First-principles data

Q: What does HSE06 hybrid DFT give for F4 H2 K1 Mg2 Na1 [Immm, No. 71]?
A: The theoretical smallest direct band-gap energy Eg,dir is 6.92 eV.

Task: estimate the r²SCAN+rVV10 result for Tl4TiO4 [Pnma].
Answer: theoretical smallest direct band-gap energy Eg,dir 1.42 eV